Relaxed structures from a DFT study of the etch step *Ru + *Br → RuBr(g) (the Ru is an adatom, and takes Br from the terrace) on RuAl(110) with 1.0 Br per nm² on its terrace

They can include metastable forms and reference structures, such as a clean host or a free molecule. Learned potentials proposed many of the starting structures, and made any amorphous part.

A slab (Al32BrRu33), relaxed in r2SCAN+rVV10 with the first 32 atoms held:
66
Lattice="11.9071 0 0 -5.9535 8.4196 0 0 0 22.5" pbc="T T F"
Al 1.488 0 6
Al 4.465 0 6
Al 7.442 0 6
Al 10.419 0 6
Ru 0 2.105 6
Ru 2.977 2.105 6
Ru 5.954 2.105 6
Ru 8.93 2.105 6
Al -1.488 4.21 6
Al 1.488 4.21 6
Al 4.465 4.21 6
Al 7.442 4.21 6
Ru -2.977 6.315 6
Ru 0 6.315 6
Ru 2.977 6.315 6
Ru 5.954 6.315 6
Ru 0 0 8.105
Ru 2.977 0 8.105
Ru 5.954 0 8.105
Ru 8.93 0 8.105
Al -1.488 2.105 8.105
Al 1.488 2.105 8.105
Al 4.465 2.105 8.105
Al 7.442 2.105 8.105
Ru -2.977 4.21 8.105
Ru 0 4.21 8.105
Ru 2.977 4.21 8.105
Ru 5.954 4.21 8.105
Al -4.465 6.315 8.105
Al -1.488 6.315 8.105
Al 1.488 6.315 8.105
Al 4.465 6.315 8.105
Al -1.55 4.207 10.115
Al 1.488 4.211 10.139
Al 4.527 4.207 10.115
Ru 0.009 2.12 10.235
Ru 2.968 2.121 10.235
Ru 5.957 2.088 10.192
Ru 8.927 2.088 10.192
Al 7.442 4.206 10.211
Ru -2.976 6.33 10.186
Ru 0.01 6.294 10.244
Ru 2.967 6.294 10.244
Ru 5.953 6.33 10.186
Al -4.465 8.416 10.244
Al -1.499 8.418 10.195
Al 1.488 8.416 10.182
Al 4.476 8.418 10.195
Al 7.442 6.234 12.247
Ru 5.954 0.047 12.277
Ru 8.93 0.048 12.277
Al 4.458 2.075 12.305
Al 10.426 2.075 12.305
Al 7.442 2.164 12.305
Ru -2.918 4.213 12.291
Ru -0.092 4.226 12.256
Ru 3.069 4.226 12.255
Ru 5.894 4.213 12.291
Al -1.508 6.374 12.293
Al 4.485 6.375 12.293
Al 1.488 2.136 12.354
Al 1.488 6.429 12.39
Ru -5.927 8.395 12.382
Ru -3.003 8.395 12.382
Ru 1.489 4.43 13.938
Br 1.488 0.43 14.476

A slab (Al32BrRu33), relaxed in r2SCAN+rVV10 with the first 32 atoms held:
66
Lattice="11.9071 0 0 -5.9535 8.4196 0 0 0 22.5" pbc="T T F"
Al 1.488 0 6
Al 4.465 0 6
Al 7.442 0 6
Al 10.419 0 6
Ru 0 2.105 6
Ru 2.977 2.105 6
Ru 5.954 2.105 6
Ru 8.93 2.105 6
Al -1.488 4.21 6
Al 1.488 4.21 6
Al 4.465 4.21 6
Al 7.442 4.21 6
Ru -2.977 6.315 6
Ru 0 6.315 6
Ru 2.977 6.315 6
Ru 5.954 6.315 6
Ru 0 0 8.105
Ru 2.977 0 8.105
Ru 5.954 0 8.105
Ru 8.93 0 8.105
Al -1.488 2.105 8.105
Al 1.488 2.105 8.105
Al 4.465 2.105 8.105
Al 7.442 2.105 8.105
Ru -2.977 4.21 8.105
Ru 0 4.21 8.105
Ru 2.977 4.21 8.105
Ru 5.954 4.21 8.105
Al -4.465 6.315 8.105
Al -1.488 6.315 8.105
Al 1.488 6.315 8.105
Al 4.465 6.315 8.105
Al 1.423 4.212 10.103
Al 4.464 4.21 10.142
Al 7.509 4.209 10.106
Al 4.47 0.008 10.174
Al 7.443 0.006 10.248
Ru -0.002 2.089 10.187
Ru 2.979 2.131 10.246
Ru 5.943 2.126 10.242
Ru 8.941 2.087 10.185
Al -1.488 4.211 10.212
Ru -2.97 6.33 10.189
Ru -0.008 6.335 10.187
Ru 2.983 6.295 10.249
Ru 5.947 6.29 10.248
Al -4.464 8.417 10.198
Al 4.459 8.414 10.172
Al 7.465 2.093 12.241
Al 1.459 6.327 12.248
Ru 11.833 0.031 12.278
Al 1.48 2.001 12.298
Al -1.505 2.182 12.294
Ru 0.067 4.187 12.292
Ru 2.838 4.189 12.26
Ru 6.074 4.23 12.255
Ru 8.871 4.223 12.292
Al -1.474 6.233 12.296
Al -4.453 6.406 12.301
Ru -2.903 8.39 12.28
Ru 8.971 0.042 12.392
Al 4.479 2.063 12.388
Al 4.453 6.345 12.391
Ru -0.026 8.411 12.393
Ru 4.452 4.177 13.905
Br 1.514 7.948 14.416

A slab (Al32BrRu33, net moment 5.9 μB), relaxed in r2SCAN+rVV10 with the first 32 atoms held:
66
Lattice="11.9071 0 0 -5.9535 8.4196 0 0 0 22.5" pbc="T T F"
Al 1.488 0 6
Al 4.465 0 6
Al 7.442 0 6
Al 10.419 0 6
Ru 0 2.105 6
Ru 2.977 2.105 6
Ru 5.954 2.105 6
Ru 8.93 2.105 6
Al -1.488 4.21 6
Al 1.488 4.21 6
Al 4.465 4.21 6
Al 7.442 4.21 6
Ru -2.977 6.315 6
Ru 0 6.315 6
Ru 2.977 6.315 6
Ru 5.954 6.315 6
Ru 0 0 8.105
Ru 2.977 0 8.105
Ru 5.954 0 8.105
Ru 8.93 0 8.105
Al -1.488 2.105 8.105
Al 1.488 2.105 8.105
Al 4.465 2.105 8.105
Al 7.442 2.105 8.105
Ru -2.977 4.21 8.105
Ru 0 4.21 8.105
Ru 2.977 4.21 8.105
Ru 5.954 4.21 8.105
Al -4.465 6.315 8.105
Al -1.488 6.315 8.105
Al 1.488 6.315 8.105
Al 4.465 6.315 8.105
Al 1.433 4.21 10.109
Al 7.497 4.211 10.112
Al 4.475 0.004 10.176
Al 7.443 0.007 10.242
Ru 0 2.089 10.189
Ru 2.981 2.121 10.239
Ru 5.94 2.121 10.234
Ru 8.939 2.091 10.185
Al -1.489 4.211 10.209
Al 4.465 4.212 10.154
Ru -2.971 6.33 10.194
Ru -0.005 6.332 10.191
Ru 2.982 6.3 10.246
Ru 5.946 6.298 10.245
Al -4.463 8.417 10.194
Al 4.456 8.416 10.177
Al 7.459 2.095 12.241
Ru 11.845 0.033 12.281
Al 1.485 2.01 12.298
Al -1.508 2.177 12.291
Ru 0.07 4.182 12.286
Ru 2.862 4.187 12.271
Ru 6.057 4.228 12.27
Ru 8.866 4.225 12.289
Al -1.47 6.235 12.298
Al 1.465 6.318 12.259
Al -4.454 6.403 12.307
Ru -2.905 8.396 12.283
Ru 5.927 -0.001 12.383
Ru 8.964 0.049 12.382
Al 4.482 2.088 12.38
Al 4.452 6.346 12.387
Ru 4.456 4.238 13.985
Br 1.517 7.891 14.42

A slab (Al32BrRu33), relaxed in r2SCAN+rVV10 with the first 32 atoms held:
66
Lattice="11.9071 0 0 -5.9535 8.4196 0 0 0 22.5" pbc="T T F"
Al 1.488 0 6
Al 4.465 0 6
Al 7.442 0 6
Al 10.419 0 6
Ru 0 2.105 6
Ru 2.977 2.105 6
Ru 5.954 2.105 6
Ru 8.93 2.105 6
Al -1.488 4.21 6
Al 1.488 4.21 6
Al 4.465 4.21 6
Al 7.442 4.21 6
Ru -2.977 6.315 6
Ru 0 6.315 6
Ru 2.977 6.315 6
Ru 5.954 6.315 6
Ru 0 0 8.105
Ru 2.977 0 8.105
Ru 5.954 0 8.105
Ru 8.93 0 8.105
Al -1.488 2.105 8.105
Al 1.488 2.105 8.105
Al 4.465 2.105 8.105
Al 7.442 2.105 8.105
Ru -2.977 4.21 8.105
Ru 0 4.21 8.105
Ru 2.977 4.21 8.105
Ru 5.954 4.21 8.105
Al -4.465 6.315 8.105
Al -1.488 6.315 8.105
Al 1.488 6.315 8.105
Al 4.465 6.315 8.105
Al 1.401 4.21 10.111
Al 7.526 4.21 10.086
Al 1.492 0.001 10.197
Al 4.46 0.02 10.159
Ru -0.015 2.093 10.193
Ru 8.937 2.093 10.199
Ru 2.976 2.155 10.241
Al -1.483 4.21 10.237
Al 4.458 4.21 10.17
Ru -2.97 6.326 10.199
Ru -0.015 6.327 10.193
Ru 2.976 6.264 10.24
Al 1.492 8.419 10.197
Al 4.461 8.4 10.159
Ru 5.963 2.15 10.263
Ru 5.963 6.269 10.263
Ru 9.015 0.015 12.29
Ru 11.821 0.001 12.279
Al 1.456 1.947 12.271
Al 7.477 1.979 12.328
Al -1.482 2.205 12.308
Ru 2.714 4.21 12.283
Ru 6.185 4.21 12.26
Ru 8.831 4.21 12.316
Al -1.482 6.215 12.308
Al -4.43 6.441 12.328
Al 1.456 6.472 12.27
Ru -2.892 8.405 12.29
Ru -0.086 8.418 12.279
Al 4.45 2.113 12.352
Ru 0.1 4.21 12.384
Al 4.449 6.306 12.353
Ru 4.499 4.207 13.82
Br 1.534 4.182 14.705

A slab (Al32BrRu33, net moment 4.4 μB), relaxed in r2SCAN+rVV10 with the first 32 atoms held:
66
Lattice="11.9071 0 0 -5.9535 8.4196 0 0 0 22.5" pbc="T T F"
Al 1.488 0 6
Al 4.465 0 6
Al 7.442 0 6
Al 10.419 0 6
Ru 0 2.105 6
Ru 2.977 2.105 6
Ru 5.954 2.105 6
Ru 8.93 2.105 6
Al -1.488 4.21 6
Al 1.488 4.21 6
Al 4.465 4.21 6
Al 7.442 4.21 6
Ru -2.977 6.315 6
Ru 0 6.315 6
Ru 2.977 6.315 6
Ru 5.954 6.315 6
Ru 0 0 8.105
Ru 2.977 0 8.105
Ru 5.954 0 8.105
Ru 8.93 0 8.105
Al -1.488 2.105 8.105
Al 1.488 2.105 8.105
Al 4.465 2.105 8.105
Al 7.442 2.105 8.105
Ru -2.977 4.21 8.105
Ru 0 4.21 8.105
Ru 2.977 4.21 8.105
Ru 5.954 4.21 8.105
Al -4.465 6.315 8.105
Al -1.488 6.315 8.105
Al 1.488 6.315 8.105
Al 4.465 6.315 8.105
Al 1.418 4.21 10.129
Al 7.513 4.21 10.097
Al 1.489 0.001 10.195
Al 4.462 0.015 10.164
Al 7.443 0 10.195
Ru -0.013 2.094 10.19
Ru 2.98 2.143 10.231
Ru 8.935 2.094 10.197
Al -1.482 4.21 10.233
Al 4.455 4.21 10.179
Ru -2.973 6.325 10.197
Ru -0.013 6.325 10.19
Ru 2.98 6.277 10.231
Al 4.462 8.404 10.164
Ru 5.957 2.139 10.251
Ru 5.957 6.28 10.251
Ru 5.876 0 12.284
Ru 9.005 0.014 12.29
Al 1.458 1.962 12.258
Al 7.471 1.996 12.315
Al -1.483 2.195 12.3
Ru 2.756 4.21 12.312
Ru 6.139 4.21 12.271
Ru 8.834 4.21 12.308
Al -1.482 6.224 12.3
Al -4.436 6.423 12.316
Al 1.458 6.456 12.258
Ru -2.902 8.405 12.29
Ru 5.876 8.419 12.285
Al 4.451 2.129 12.355
Ru 0.096 4.209 12.371
Al 4.451 6.29 12.355
Ru 4.504 4.209 13.951
Br 1.589 4.204 14.708

A slab (Al32BrRu33, net moment 6.4 μB), relaxed in r2SCAN+rVV10 with the first 32 atoms held:
66
Lattice="11.9071 0 0 -5.9535 8.4196 0 0 0 22.5" pbc="T T F"
Al 1.488 0 6
Al 4.465 0 6
Al 7.442 0 6
Al 10.419 0 6
Ru 0 2.105 6
Ru 2.977 2.105 6
Ru 5.954 2.105 6
Ru 8.93 2.105 6
Al -1.488 4.21 6
Al 1.488 4.21 6
Al 4.465 4.21 6
Al 7.442 4.21 6
Ru -2.977 6.315 6
Ru 0 6.315 6
Ru 2.977 6.315 6
Ru 5.954 6.315 6
Ru 0 0 8.105
Ru 2.977 0 8.105
Ru 5.954 0 8.105
Ru 8.93 0 8.105
Al -1.488 2.105 8.105
Al 1.488 2.105 8.105
Al 4.465 2.105 8.105
Al 7.442 2.105 8.105
Ru -2.977 4.21 8.105
Ru 0 4.21 8.105
Ru 2.977 4.21 8.105
Ru 5.954 4.21 8.105
Al -4.465 6.315 8.105
Al -1.488 6.315 8.105
Al 1.488 6.315 8.105
Al 4.465 6.315 8.105
Al -1.544 4.207 10.11
Al 4.522 4.207 10.109
Ru 0.006 2.119 10.237
Ru 2.97 2.119 10.236
Ru 5.957 2.087 10.196
Ru 8.927 2.087 10.196
Al 1.488 4.209 10.152
Al 7.442 4.207 10.208
Ru -2.974 6.329 10.187
Ru 0.009 6.298 10.241
Ru 2.967 6.297 10.241
Ru 5.951 6.329 10.187
Al -4.465 8.415 10.237
Al -1.499 8.418 10.198
Al 1.488 8.414 10.171
Al 4.475 8.418 10.197
Al 7.441 6.224 12.244
Ru 5.982 0.032 12.287
Ru 8.902 0.033 12.286
Al 4.465 2.046 12.308
Al 10.419 2.047 12.308
Al 1.489 2.134 12.349
Al 7.442 2.179 12.304
Ru -2.899 4.212 12.287
Ru -0.113 4.221 12.267
Ru 3.092 4.221 12.265
Ru 5.875 4.212 12.288
Al -1.508 6.389 12.295
Al 4.485 6.39 12.294
Al 1.489 6.364 12.379
Ru -5.92 8.391 12.379
Ru -3.011 8.39 12.379
Ru 1.49 4.297 13.981
Br 1.489 0.406 14.49

A slab (Al32BrRu33, net moment 3.7 μB), relaxed in r2SCAN+rVV10 with the first 32 atoms held:
66
Lattice="11.9071 0 0 -5.9535 8.4196 0 0 0 22.5" pbc="T T F"
Al 1.488 0 6
Al 4.465 0 6
Al 7.442 0 6
Al 10.419 0 6
Ru 0 2.105 6
Ru 2.977 2.105 6
Ru 5.954 2.105 6
Ru 8.93 2.105 6
Al -1.488 4.21 6
Al 1.488 4.21 6
Al 4.465 4.21 6
Al 7.442 4.21 6
Ru -2.977 6.315 6
Ru 0 6.315 6
Ru 2.977 6.315 6
Ru 5.954 6.315 6
Ru 0 0 8.105
Ru 2.977 0 8.105
Ru 5.954 0 8.105
Ru 8.93 0 8.105
Al -1.488 2.105 8.105
Al 1.488 2.105 8.105
Al 4.465 2.105 8.105
Al 7.442 2.105 8.105
Ru -2.977 4.21 8.105
Ru 0 4.21 8.105
Ru 2.977 4.21 8.105
Ru 5.954 4.21 8.105
Al -4.465 6.315 8.105
Al -1.488 6.315 8.105
Al 1.488 6.315 8.105
Al 4.465 6.315 8.105
Al -1.556 4.21 10.118
Al 4.533 4.21 10.118
Al 1.488 0.007 10.181
Al 4.465 0 10.194
Al 10.419 0 10.194
Ru 0.004 2.13 10.242
Ru 2.973 2.13 10.242
Ru 5.959 2.092 10.188
Ru 8.925 2.092 10.188
Al 1.488 4.211 10.155
Al 7.442 4.21 10.217
Ru -2.982 6.328 10.188
Ru 0.003 6.29 10.242
Ru 2.973 6.29 10.243
Ru 5.959 6.328 10.188
Al 1.488 8.412 10.181
Ru 5.982 0.019 12.29
Ru 8.902 0.019 12.29
Al 4.486 2.052 12.3
Al 10.397 2.052 12.3
Al 7.442 2.155 12.291
Ru -2.934 4.211 12.303
Ru -0.106 4.209 12.255
Ru 3.082 4.209 12.255
Ru 5.911 4.211 12.303
Al 7.442 6.267 12.291
Al -1.51 6.368 12.299
Al 4.487 6.368 12.299
Ru -5.925 8.403 12.291
Ru -3.005 8.403 12.291
Al 1.488 2.078 12.385
Al 1.488 6.345 12.385
Ru 1.489 4.223 13.962
Br 1.493 4.234 16.322

A slab (Al32BrRu33, net moment 7.5 μB), relaxed in r2SCAN+rVV10 with the first 32 atoms held:
66
Lattice="11.9071 0 0 -5.9535 8.4196 0 0 0 22.5" pbc="T T F"
Al 1.488 0 6
Al 4.465 0 6
Al 7.442 0 6
Al 10.419 0 6
Ru 0 2.105 6
Ru 2.977 2.105 6
Ru 5.954 2.105 6
Ru 8.93 2.105 6
Al -1.488 4.21 6
Al 1.488 4.21 6
Al 4.465 4.21 6
Al 7.442 4.21 6
Ru -2.977 6.315 6
Ru 0 6.315 6
Ru 2.977 6.315 6
Ru 5.954 6.315 6
Ru 0 0 8.105
Ru 2.977 0 8.105
Ru 5.954 0 8.105
Ru 8.93 0 8.105
Al -1.488 2.105 8.105
Al 1.488 2.105 8.105
Al 4.465 2.105 8.105
Al 7.442 2.105 8.105
Ru -2.977 4.21 8.105
Ru 0 4.21 8.105
Ru 2.977 4.21 8.105
Ru 5.954 4.21 8.105
Al -4.465 6.315 8.105
Al -1.488 6.315 8.105
Al 1.488 6.315 8.105
Al 4.465 6.315 8.105
Ru -0.02 2.108 10.175
Ru 2.977 2.108 10.221
Ru 5.973 2.108 10.175
Ru 8.93 2.102 10.182
Al -1.487 4.208 10.178
Al 1.504 4.205 10.223
Al 4.45 4.205 10.223
Al 7.44 4.208 10.178
Ru -2.977 6.301 10.201
Ru -0.004 6.307 10.198
Ru 2.977 6.31 10.203
Ru 5.958 6.307 10.198
Al -4.466 8.419 10.194
Al -1.488 8.419 10.194
Al 1.487 8.411 10.184
Al 4.466 8.411 10.184
Al 1.343 2.124 12.232
Al 4.611 2.124 12.232
Ru 8.93 0.017 12.288
Al 7.458 2.11 12.271
Al 10.403 2.109 12.271
Ru -2.977 4.225 12.282
Ru -0.06 4.26 12.291
Ru 6.013 4.26 12.291
Al 1.51 6.308 12.277
Al 4.444 6.309 12.277
Al -4.437 6.364 12.296
Al -1.516 6.364 12.296
Ru 0.029 8.393 12.296
Ru 5.925 8.393 12.296
Ru 2.977 0.103 12.362
Ru 2.977 4.162 12.461
Ru 2.977 2.02 14.019
Br 2.982 4.376 15.053
